DFT results

r²SCAN predicts that BaZnAl3 in I-4m2 has an atomic volume of 23.1 Å3/atom.